Relaxed structures from a DFT study of these cases:
- C on O's site with added H near the interface of amorphous Al2O3 on amorphous InGaZn4O7
- C on O's site near the interface of amorphous Al2O3 on amorphous InGaZn4O7

They can include metastable forms and reference structures, such as a clean host or a free molecule. Learned potentials proposed many of the starting structures, and made any amorphous part.

A periodic cell (Al52CGa11HIn11O154Zn44, charge +7), relaxed in r2SCAN:
274
Lattice="11 0 0 0 11 0 0 0 25.5228" pbc="T T T"
Al 3.692 1.339 0.003
Zn 3.575 4.329 0.057
Zn 0.642 1.323 0.219
O 5.517 3.817 0.154
O 8.654 7.743 0.234
Zn 2.343 6.904 0.322
Al 10.744 4.534 0.356
Zn 5.17 8.65 0.418
Ga 6.715 0.487 0.515
Zn 10.591 7.83 0.536
O 7.107 9.723 0.59
In 7.636 5.842 0.705
O 3.273 8.786 0.804
Zn 8.658 2.342 1.357
O 3.018 5.561 1.438
O 6.069 7.223 1.477
O 3.939 1.87 1.683
O 10.461 1.569 1.808
O 6.917 1.371 2.11
O 7.786 3.998 2.055
In 5.747 3.194 2.213
O 10.871 4.439 2.15
O 0.877 7.586 2.156
In 7.761 8.473 2.185
Zn 4.472 6.558 2.342
Zn 1.349 5.684 2.534
O 8.724 6.619 2.626
Zn 2.377 8.871 2.591
Zn 10.629 10.893 2.708
Ga 3.067 0.944 3.017
O 1.666 10.681 2.952
O 9.533 9.36 3.068
Zn 0.33 2.768 3.186
O 4.915 4.898 3.243
Zn 10.47 7.661 3.534
In 8.932 4.815 3.646
O 3.813 7.924 3.644
O 6.958 9.635 3.726
Zn 6.33 0.657 3.838
O 2.153 2.362 3.899
O 4.391 10.973 3.883
O 5.469 2.527 4.312
O 1.913 5.45 4.427
Zn 5.23 9.056 4.449
In 3.458 3.885 4.492
O 10.19 3.404 4.734
Zn 5.782 5.811 4.706
Ga 8.647 10.066 4.69
O 10.287 0.232 4.785
O 0.972 8.451 4.885
Zn 1.09 10.412 4.895
Zn 2.591 7.244 5.01
O 9.9 6.421 5.096
O 7.547 5.052 5.293
O 7.644 0.5 5.422
O 6.363 7.444 5.502
Zn 4.234 0.605 5.703
In 0.324 4.922 5.75
Zn 9.379 1.656 5.863
Ga 8.136 6.921 5.923
O 4.631 4.724 5.969
O 8.901 8.764 6.02
In 6.408 3.301 6.073
O 2.365 0.202 6.167
O 4.945 9.767 6.418
Zn 1.363 1.73 6.598
In 10.815 8.13 6.588
O 1.702 3.611 6.675
O 3.213 7.563 6.828
O 5.322 1.559 6.957
Zn 6.576 10.915 6.973
O 8.199 2.648 7.115
Zn 5.205 7.945 7.05
Zn 2.906 9.52 7.126
O 0.38 6.268 7.467
O 10.703 1.483 7.554
Zn 4.428 5.256 7.782
O 8.461 6.883 7.814
O 1.039 9.26 7.861
O 5.859 3.916 8.239
Zn 2.083 6.952 8.273
Zn 4.4 2.35 8.426
Zn 9.7 2.896 8.511
Ga 1.762 3.819 8.511
O 5.54 6.724 8.489
Zn 0.186 10.878 8.496
Zn 7.082 2.426 8.691
Zn 7.052 5.563 8.706
O 7.133 10.416 8.755
Zn 9.994 5.847 8.884
O 2.906 5.182 8.971
O 2.621 2.286 9.068
In 8.266 8.566 9.082
O 0.152 4.085 9.34
O 8.54 4.548 9.301
O 4.338 9.261 9.474
O 9.593 10.129 9.586
O 5.621 1.704 9.884
O 8.518 2.106 10.117
O 2.141 7.46 10.113
Zn 5.419 7.785 10.118
Zn 5.455 10.706 10.114
O 1.254 0.057 10.224
Ga 8.231 0.261 10.306
O 10.063 7.192 10.362
O 7.268 7.556 10.632
In 2.6 9.467 10.588
Zn 3.057 5.392 10.92
Ga 8.297 3.826 11.015
In 2.248 1.746 11.101
Ga 0.688 7.213 11.189
Zn 10.766 10.182 11.16
Ga 5.389 2.863 11.256
Zn 0.138 4.334 11.289
O 6.917 10.572 11.405
O 3.731 0.1 11.462
O 3.707 3.59 11.517
O 6.551 4.266 11.463
O 4.329 6.829 11.644
O 9.408 5.019 11.895
Zn 8.682 7.027 11.888
O 0.48 2.574 11.974
O 0.838 8.861 11.996
O 9.441 0.23 12.056
O 1.36 5.678 12.134
Ga 10.041 1.756 12.833
O 5.517 1.863 12.935
C 4.191 7.218 12.86
Zn 8.003 10.095 12.868
Al 4.173 0.661 13.048
O 8.513 2.82 13.11
Zn 6.402 5.375 13.057
O 3.354 8.137 13.184
O 2.854 1.752 13.367
O 8.902 8.497 13.415
Zn 4.105 3.396 13.595
H 6.128 8.777 13.577
O 4.936 6.659 13.742
Zn 10.854 8.726 13.715
Zn 9.211 4.696 13.833
O 7.927 6.158 13.932
Al 1.299 5.512 14.045
Ga 7.046 2.257 14.12
Zn 1.369 2.653 14.184
O 2.769 4.517 14.316
O 4.34 10.416 14.27
O 7.185 0.248 14.376
O 10.876 1.41 14.399
O 6.115 3.943 14.388
O 10.986 4.277 14.438
O 0.485 7.04 14.366
O 6.403 8.776 14.504
O 1.311 9.913 14.526
Al 2.937 9.305 14.599
Al 7.965 7.642 14.95
Al 5.857 10.376 15.283
Al 0.405 0.136 15.433
Zn 4.894 7.378 15.65
Al 8.252 0.286 15.865
O 7.814 1.968 15.95
O 9.793 10.507 15.906
O 9.368 7.883 16.009
O 4.501 3.108 16.147
Al 5.802 4.383 16.093
O 1.463 5.572 16.145
Al 0.118 6.911 16.108
O 3.37 8.564 16.139
O 1.611 3.041 16.224
Al 2.921 4.329 16.196
Al 0.12 4.187 16.294
O 4.418 5.594 16.322
O 6.719 7.251 16.356
O 5.129 0.195 16.706
O 10.09 5.624 16.744
O 7.28 10.15 16.814
O 7.395 4.402 16.907
O 1.043 0.423 16.968
O 0.611 8.378 17.034
Al 9.99 9.148 17.029
O 9.998 3.153 17.197
Al 4.819 1.847 17.308
Al 8.133 2.751 17.518
Al 1.672 1.877 17.577
Al 2.267 8.668 17.649
Al 8.685 5.346 17.695
Al 3.769 5.965 18.006
O 3.314 1.53 18.117
O 3.1 4.387 18.079
Al 6.574 7.335 18.099
Al 6.017 10.359 18.069
O 6.279 2.451 18.219
O 2.683 7.192 18.516
O 8.987 1.596 18.729
O 5.308 6.278 18.703
O 7.97 6.565 18.739
O 9.547 9.457 18.699
O 2.502 9.946 18.81
O 5.838 8.789 18.856
O 1.117 2.786 18.971
Al 10.299 2.966 19.072
O 9.011 4.293 19.14
O 5.251 0.227 19.416
Al 3.446 0.312 19.377
Al 9.294 0.067 19.523
Al 2.538 3.96 19.748
Al 5.881 3.04 19.84
O 1.179 5.268 19.974
Al 10.079 8.307 20.013
O 0.813 8.34 20.062
O 4.086 2.984 20.237
O 6.596 4.594 20.281
Al 8.287 5.471 20.318
Al 2.057 6.93 20.285
O 10.872 0.237 20.354
Al 5.344 5.799 20.414
O 9.62 6.73 20.54
Al 1.33 10.002 20.501
O 7.864 10.793 20.522
O 3.631 5.517 20.613
Al 5.034 8.598 20.566
O 2.548 0.286 20.866
O 10.524 3.027 20.92
O 3.32 8.291 20.95
Al 6.264 0.309 21.044
O 5.969 7.214 21.216
O 6.116 2.042 21.26
Al 0.502 4.458 21.388
O 9.485 9.058 21.493
O 5.356 9.917 21.641
Al 10.844 1.461 21.726
O 2.137 3.793 21.904
Al 4.477 2.542 21.961
O 8.356 5.568 22.131
O 1.856 6.598 22.105
Al 9.111 7.289 22.22
Al 8.526 10.381 22.244
O 1.029 9.955 22.418
O 9.301 1.08 22.483
Al 3.292 5.302 22.506
Al 2.434 0.256 22.659
Al 3.005 8.027 22.746
O 4.088 1.056 22.794
O 4.774 4.085 22.808
O 6.934 0.228 22.947
O 1.173 1.588 22.922
O 10.778 4.815 22.967
O 4.269 6.792 23.101
O 7.715 7.941 23.058
Al 6.045 7.236 23.163
O 10.501 7.489 23.312
O 7.594 3.353 23.421
Al 8.973 4.571 23.416
Al 5.128 10.468 23.424
Al 7.965 1.627 23.523
Al 10.776 9.251 23.544
O 3.34 9.774 23.499
Al 1.689 3.238 23.729
Al 0.852 6.32 23.668
O 9.12 9.898 23.884
Al 6.088 4.212 24.038
O 2.303 5.037 24.043
O 5.811 8.84 24.13
O 1.988 7.823 24.22
O 6.57 5.877 24.277
Al 7.833 8.872 24.606
O 3.103 2.708 24.664
Al 2.214 9.527 25.05
O 5.12 0.367 25.099
O 0.462 3.133 25.082
O 8.087 1.428 25.247
O 9.12 4.702 25.182
O 0.402 9.481 25.226
O 2.249 0.305 25.416
O 0.421 6.101 25.451

A periodic cell (Al52CGa11HIn11O154Zn44, charge +7), relaxed in r2SCAN:
274
Lattice="11 0 0 0 11 0 0 0 25.5228" pbc="T T T"
Al 3.713 1.317 0.001
Zn 3.61 4.34 0.047
O 5.557 3.856 0.144
Zn 0.645 1.285 0.209
O 8.642 7.713 0.219
Al 10.769 4.511 0.353
Zn 2.346 6.932 0.355
Zn 10.591 7.825 0.439
Zn 5.169 8.64 0.428
Ga 6.727 0.474 0.536
O 7.114 9.711 0.613
In 7.632 5.819 0.674
O 3.275 8.796 0.804
Zn 8.662 2.337 1.36
O 3.023 5.553 1.431
O 6.071 7.199 1.474
O 3.972 1.849 1.677
O 10.456 1.549 1.795
O 7.772 3.996 2.03
O 6.924 1.371 2.123
O 10.864 4.426 2.148
O 0.885 7.584 2.105
In 5.739 3.187 2.206
In 7.749 8.45 2.188
Zn 4.47 6.547 2.339
Zn 1.346 5.673 2.506
O 8.734 6.607 2.62
Zn 2.356 8.887 2.583
Zn 10.604 10.881 2.712
Ga 3.062 0.945 3.001
O 1.651 10.691 2.957
O 9.511 9.346 3.069
Zn 0.326 2.747 3.169
O 4.889 4.879 3.236
Zn 10.456 7.639 3.45
In 8.91 4.791 3.615
O 3.803 7.928 3.62
O 6.939 9.638 3.717
Zn 6.32 0.67 3.848
O 2.155 2.377 3.838
O 4.373 10.981 3.896
O 5.473 2.532 4.318
O 1.888 5.45 4.403
Zn 5.203 9.075 4.415
In 3.431 3.877 4.499
O 10.144 3.374 4.698
Zn 5.755 5.779 4.694
Ga 8.616 10.056 4.69
O 10.251 0.21 4.785
O 0.965 8.461 4.829
Zn 1.062 10.444 4.906
Zn 2.568 7.24 4.962
O 9.886 6.425 5.078
O 7.533 5.033 5.274
O 7.63 0.502 5.425
O 6.346 7.427 5.441
Zn 4.208 0.61 5.713
In 0.285 4.878 5.688
Zn 9.386 1.638 5.878
Ga 8.098 6.881 5.894
O 4.597 4.723 5.978
O 8.838 8.75 6.034
In 6.401 3.289 6.086
O 2.344 0.184 6.199
O 4.921 9.768 6.424
In 10.757 8.046 6.473
O 1.673 3.619 6.622
O 3.212 7.537 6.787
Zn 1.478 1.703 6.911
O 5.301 1.563 6.958
Zn 5.21 7.941 6.973
Zn 6.56 10.946 6.971
O 8.201 2.636 7.14
Zn 2.872 9.489 7.071
O 0.335 6.184 7.444
O 10.695 1.39 7.591
Zn 4.385 5.311 7.781
O 8.446 6.827 7.777
O 0.993 9.106 7.784
O 5.81 3.952 8.236
Zn 1.965 7.024 8.158
Zn 4.423 2.423 8.432
Ga 1.72 3.963 8.429
O 5.514 6.774 8.444
Zn 0.169 10.722 8.447
Zn 9.707 2.806 8.54
O 7.118 10.383 8.732
O 2.543 2.306 8.807
Zn 7.1 2.559 8.76
Zn 7.011 5.62 8.785
Zn 9.925 5.78 8.874
O 2.859 5.263 9.035
In 8.272 8.557 8.972
O 0.128 4.04 9.336
O 8.449 4.505 9.335
O 9.573 10.096 9.566
O 4.295 9.304 9.721
O 5.608 1.716 9.889
O 2.108 7.609 10.03
Zn 5.49 10.738 10.043
O 8.539 2.086 10.143
Zn 5.469 7.84 10.077
O 1.268 10.957 10.159
Ga 8.238 0.246 10.306
H 2.942 7.184 10.31
O 10.084 7.157 10.31
O 7.302 7.486 10.506
In 2.143 1.745 10.821
Zn 3.077 5.044 11.033
In 2.679 9.55 11.006
Ga 8.233 3.804 11.075
Zn 10.749 10.164 11.128
Ga 0.653 7.186 11.194
Zn 0.112 4.313 11.287
Ga 5.334 2.735 11.379
O 3.569 3.274 11.412
O 4.292 6.622 11.35
O 6.888 10.639 11.388
O 6.452 4.197 11.469
O 3.57 0.36 11.627
O 9.405 5.011 11.855
Zn 8.64 7.078 11.889
O 0.515 2.537 11.96
O 0.81 8.83 11.967
O 9.438 0.198 12.056
O 1.386 5.686 12.079
C 4.193 7.22 12.529
O 3.523 8.264 12.685
Ga 9.989 1.763 12.778
Zn 7.875 10.066 12.868
Zn 6.308 5.394 12.998
O 5.544 1.876 13.092
O 8.471 2.844 13.054
Al 4.056 0.837 13.21
O 8.828 8.522 13.369
O 4.831 6.672 13.501
Zn 10.771 8.801 13.683
Zn 9.213 4.809 13.8
O 7.877 6.215 13.772
O 2.979 1.918 13.956
Al 1.28 5.613 14.048
Zn 1.325 2.771 14.062
Ga 7.083 2.356 14.21
Zn 4.257 3.384 14.216
O 2.789 4.673 14.29
O 0.285 7.057 14.277
O 10.75 1.599 14.406
O 10.989 4.329 14.361
O 1.132 10.035 14.387
O 4.15 10.554 14.401
O 7.194 0.111 14.454
O 6.216 4.086 14.472
Al 7.743 7.591 14.951
O 6.223 8.665 14.95
Al 5.735 10.309 15.128
Al 0.293 0.264 15.309
Al 2.629 10.198 15.327
Zn 4.579 7.587 15.388
Al 8.207 0.242 15.942
O 7.836 1.946 15.937
Al 10.925 7.022 16.032
O 9.147 7.979 15.994
O 1.353 5.711 16.087
O 9.861 10.672 16.082
O 1.615 3.184 16.192
Al 0.082 4.245 16.224
Al 2.823 4.574 16.179
Al 5.983 4.819 16.161
O 4.717 3.31 16.261
O 4.251 5.838 16.264
O 6.697 6.617 16.29
O 3.145 8.806 16.265
O 1.704 0.469 16.35
O 9.961 5.644 16.569
O 5.451 0.168 16.683
O 7.461 4.286 17.057
O 0.398 8.419 17.058
Al 9.679 9.212 17.113
Al 5.052 1.881 17.242
O 10.042 3.185 17.194
O 7.737 10.187 17.276
Al 1.92 1.93 17.399
Al 8.19 2.687 17.533
Al 8.748 5.285 17.732
Al 2.051 8.66 17.738
O 3.518 1.495 18.007
O 3.05 4.48 18.027
Al 3.764 6.046 17.997
Al 6.579 7.165 18.005
Al 6.187 10.286 18.115
O 6.435 2.287 18.305
O 2.668 7.234 18.55
O 5.343 6.11 18.661
O 8.005 6.535 18.727
O 5.861 8.652 18.742
O 9.103 1.625 18.766
O 9.647 9.471 18.846
O 2.295 10.076 18.763
O 1.239 2.65 18.866
Al 10.423 2.957 19.057
O 9.216 4.362 19.211
Al 3.476 0.295 19.32
O 5.261 0.048 19.441
Al 9.314 0.084 19.566
Al 2.602 3.958 19.691
Al 5.974 3.001 19.846
O 1.223 5.214 19.975
O 0.89 8.339 20.093
Al 10.163 8.357 20.112
O 4.154 2.998 20.172
O 6.688 4.553 20.288
Al 8.359 5.49 20.327
Al 2.107 6.912 20.306
O 10.905 0.244 20.389
Al 5.394 5.727 20.401
Al 5.096 8.566 20.53
Al 1.359 10.049 20.487
O 3.665 5.513 20.598
O 9.605 6.813 20.574
O 7.891 10.759 20.567
O 2.633 0.289 20.849
O 10.663 2.977 20.898
O 3.38 8.282 20.928
Al 6.27 0.258 21.067
O 6.013 7.163 21.174
O 6.117 1.991 21.258
Al 0.592 4.404 21.404
O 9.65 9.112 21.639
O 5.431 9.832 21.679
Al 10.886 1.44 21.758
Al 4.473 2.535 21.928
O 2.234 3.751 21.917
O 8.425 5.552 22.148
O 1.894 6.575 22.101
Al 9.142 7.263 22.267
Al 8.538 10.375 22.294
O 1.106 9.954 22.405
O 9.33 1.082 22.51
Al 3.342 5.289 22.502
Al 2.491 0.243 22.644
Al 3.051 8.027 22.733
O 4.133 1.044 22.79
O 4.824 4.079 22.769
O 1.223 1.569 22.94
O 6.949 0.22 22.971
O 10.841 4.764 22.967
O 7.734 7.978 23.014
O 4.311 6.787 23.077
Al 6.077 7.234 23.132
O 10.534 7.451 23.35
O 7.626 3.342 23.409
Al 9.029 4.533 23.414
Al 5.167 10.443 23.441
Al 7.979 1.619 23.539
Al 10.766 9.252 23.456
O 3.387 9.76 23.5
Al 1.74 3.217 23.746
Al 0.909 6.298 23.676
O 9.117 9.905 23.94
Al 6.123 4.21 24.012
O 2.35 5.022 24.038
O 6.611 5.877 24.236
O 2.039 7.798 24.212
O 5.851 8.812 24.155
Al 7.825 8.866 24.614
O 3.163 2.701 24.665
Al 2.224 9.517 25.021
O 5.138 0.34 25.109
O 0.51 3.112 25.097
O 9.148 4.676 25.177
O 0.417 9.471 25.154
O 8.083 1.429 25.261
O 2.268 0.291 25.419
O 0.453 6.074 25.449

A periodic cell (Al52CGa11HIn11O154Zn44, charge +7), relaxed in r2SCAN:
274
Lattice="11 0 0 0 11 0 0 0 25.5228" pbc="T T T"
O 5.529 3.821 0.126
Zn 3.595 4.311 0.065
Zn 0.6 1.241 0.164
Al 10.745 4.505 0.346
Zn 2.418 6.88 0.273
O 8.621 7.722 0.268
Zn 10.582 7.836 0.433
Ga 6.708 0.467 0.538
Zn 5.152 8.671 0.467
In 7.61 5.836 0.677
O 7.085 9.705 0.674
O 3.253 8.778 0.816
Zn 8.648 2.333 1.319
O 3.004 5.547 1.433
O 6.054 7.214 1.51
O 3.952 1.877 1.65
O 10.423 1.528 1.775
O 7.741 3.984 1.976
O 6.916 1.377 2.116
O 10.831 4.412 2.146
O 0.826 7.603 2.122
In 5.717 3.171 2.179
Zn 4.439 6.552 2.332
In 7.718 8.445 2.259
Zn 1.308 5.702 2.453
Zn 2.301 8.879 2.564
O 8.706 6.589 2.653
Zn 10.538 10.87 2.712
Ga 3.009 0.945 2.925
O 1.603 10.688 2.936
Zn 0.324 2.709 3.136
O 4.88 4.864 3.182
O 9.461 9.335 3.176
In 8.946 4.72 3.509
Zn 10.426 7.638 3.461
O 3.776 7.935 3.609
O 4.339 0.004 3.815
Zn 6.317 0.69 3.828
O 2.141 2.374 3.798
O 6.926 9.667 3.791
O 5.418 2.519 4.309
O 1.881 5.46 4.345
Zn 5.116 9.17 4.298
In 3.421 3.875 4.462
Zn 5.786 5.756 4.605
O 10.156 3.374 4.672
O 10.23 0.259 4.758
O 0.946 8.48 4.844
Ga 8.609 10.106 4.786
Zn 1.021 10.464 4.883
Zn 2.54 7.234 4.952
O 9.89 6.462 5.09
O 7.547 4.883 5.164
O 7.624 0.614 5.403
O 6.518 7.354 5.355
Zn 4.153 0.681 5.616
In 0.314 4.874 5.637
Zn 9.381 1.725 5.842
Ga 8.134 6.589 5.842
O 4.601 4.768 5.902
In 6.364 3.276 6.081
O 2.334 0.161 6.161
O 8.912 8.963 6.32
O 4.946 9.809 6.312
O 1.671 3.576 6.545
In 10.805 8.009 6.507
O 3.228 7.557 6.743
Zn 5.237 7.952 6.731
Zn 6.466 0.092 6.894
O 5.177 1.621 6.929
Zn 1.509 1.674 6.933
Zn 2.905 9.487 6.998
O 8.22 2.729 7.166
O 0.453 6.159 7.393
O 10.687 1.329 7.496
Zn 4.367 5.369 7.705
O 8.561 6.681 7.663
O 1.062 9.064 7.842
O 5.789 4.009 8.17
O 5.543 6.841 8.221
Ga 1.653 3.979 8.344
Zn 2.074 7.091 8.277
Zn 4.389 2.514 8.441
In 8.178 8.768 8.392
Zn 0.113 10.67 8.356
Zn 9.75 2.675 8.526
O 7.15 10.616 8.618
Zn 9.969 5.666 8.723
Zn 7.04 5.758 8.724
O 2.494 2.328 8.771
Zn 7.128 2.764 8.817
O 2.819 5.242 8.904
O 0.049 3.995 9.267
O 9.562 9.984 9.495
O 8.291 4.587 9.565
O 4.414 9.439 9.554
O 5.58 1.835 9.914
Zn 5.411 7.849 9.887
O 1.173 0.053 10.045
O 7.393 7.651 10.01
Zn 5.57 10.859 9.962
O 8.566 2.074 10.08
O 2.464 7.586 10.123
Ga 8.29 0.219 10.237
O 10.486 6.611 10.404
In 2.67 9.657 10.604
O 4.875 5.884 10.716
In 1.956 1.857 10.795
Zn 3.005 5.217 10.891
Zn 10.745 10.124 11.062
Ga 8.243 3.675 11.188
Zn 8.738 7.052 11.215
Ga 1.011 7.247 11.166
Zn 10.976 4.619 11.295
O 6.92 10.653 11.313
Ga 5.036 2.65 11.432
O 3.364 3.356 11.395
O 6.194 4.221 11.532
C 5.779 5.516 11.519
O 3.424 0.438 11.58
O 0.332 2.755 11.864
O 0.965 8.921 11.903
O 9.48 0.203 11.986
O 9.057 5.132 12.107
O 1.528 5.764 12.195
O 6.345 6.316 12.283
O 9.098 8.519 12.74
Ga 9.992 1.78 12.782
O 8.283 2.624 12.84
Zn 7.918 10.111 12.803
Al 3.868 0.742 13.237
O 5.386 1.884 13.157
H 8.722 7.815 13.385
Zn 7.421 5.201 13.482
Zn 10.911 8.85 13.603
Zn 9.924 5.673 13.875
Zn 1.32 2.953 13.999
O 3.044 7.597 13.987
O 2.859 1.835 14.061
Al 1.937 6.185 14.102
O 4.158 10.266 14.136
Ga 7.039 2.31 14.21
O 8.292 6.689 14.204
O 10.889 1.484 14.294
Zn 4.21 3.266 14.323
O 0.235 7.068 14.313
O 10.815 4.155 14.441
O 2.846 4.617 14.351
O 7.119 10.891 14.424
O 1.221 9.963 14.491
O 6.394 4.084 14.553
Al 2.771 9.204 14.708
Al 5.616 10.166 15.126
O 6.143 8.512 15.199
Al 0.356 0.23 15.384
Zn 4.49 7.387 15.402
Al 7.614 7.531 15.553
O 9.785 10.463 15.791
Al 8.166 0.111 15.874
O 7.83 1.834 15.867
O 1.662 6.05 15.995
O 4.832 3.174 16.229
Al 10.873 3.987 16.178
Al 2.732 4.618 16.229
Al 0.106 6.965 16.169
O 1.523 3.28 16.303
Al 6.002 4.674 16.28
O 4.332 5.695 16.327
O 9.114 7.928 16.328
O 3.292 8.827 16.345
O 5.362 0.079 16.646
O 6.674 6.458 16.552
O 10.191 5.568 16.757
O 0.972 0.604 16.907
O 0.504 8.457 17.057
Al 9.856 9.257 17.141
Al 4.967 1.76 17.245
O 7.508 4.193 17.161
O 9.892 3.095 17.285
O 7.72 10.304 17.358
Al 1.74 1.98 17.532
Al 8.119 2.535 17.537
Al 2.163 8.723 17.723
Al 8.843 5.175 17.831
O 3.402 1.491 17.992
Al 3.756 6.043 18.037
O 3.023 4.486 18.059
Al 6.138 10.246 18.109
Al 6.567 7.071 18.23
O 6.365 2.203 18.294
O 2.678 7.254 18.584
O 5.288 6.06 18.804
O 8.027 6.425 18.816
O 5.88 8.619 18.824
O 9.006 1.622 18.902
O 9.677 9.474 18.869
O 2.33 10.037 18.856
O 1.186 2.76 19.012
Al 10.352 2.911 19.183
Al 3.434 0.319 19.337
O 5.216 0.038 19.426
O 9.303 4.37 19.356
Al 9.278 0.055 19.61
Al 2.551 3.979 19.727
Al 5.947 2.959 19.837
O 1.197 5.254 20.037
O 4.123 2.993 20.186
O 0.867 8.337 20.161
Al 10.149 8.357 20.162
O 6.679 4.491 20.337
Al 2.074 6.927 20.34
O 10.88 0.242 20.424
Al 8.357 5.467 20.398
Al 5.355 5.635 20.53
Al 1.346 10.052 20.5
O 9.582 6.825 20.649
Al 5.065 8.519 20.572
O 7.856 10.689 20.605
O 3.617 5.489 20.678
O 2.597 0.331 20.879
O 10.609 2.953 21.023
O 3.356 8.262 20.975
Al 6.234 0.221 21.051
O 5.977 7.114 21.241
O 6.08 1.952 21.257
Al 0.548 4.403 21.433
O 9.643 9.119 21.696
O 5.392 9.812 21.693
Al 10.858 1.399 21.819
Al 4.451 2.524 21.936
O 2.182 3.747 21.975
O 8.381 5.561 22.21
O 1.86 6.589 22.152
Al 9.111 7.268 22.322
Al 8.483 10.342 22.335
O 1.09 9.958 22.435
O 9.288 1.042 22.537
Al 3.29 5.295 22.542
Al 2.469 0.241 22.665
O 4.11 1.045 22.827
O 4.81 4.088 22.76
Al 3.01 8.031 22.763
O 6.903 0.204 22.993
O 1.188 1.54 23.01
O 10.812 4.792 23.001
O 7.699 7.994 23.049
O 4.267 6.793 23.147
Al 6.04 7.239 23.176
O 7.602 3.334 23.415
Al 9.012 4.515 23.431
O 10.489 7.467 23.423
Al 7.935 1.606 23.531
Al 10.732 9.272 23.473
O 3.365 9.761 23.529
Al 5.144 10.439 23.453
Al 0.86 6.306 23.699
Al 1.707 3.212 23.761
Al 6.104 4.209 24.011
O 9.078 9.904 23.989
O 2.323 5.033 24.088
O 1.983 7.826 24.237
O 5.829 8.818 24.196
O 6.572 5.879 24.273
O 3.139 2.701 24.656
Al 7.796 8.867 24.662
Al 2.198 9.525 25.046
O 5.12 0.324 25.129
O 0.479 3.099 25.111
O 9.123 4.673 25.189
O 0.386 9.519 25.179
O 8.054 1.414 25.251
O 2.265 0.288 25.469
Al 3.702 1.321 25.503
O 0.438 6.072 25.485
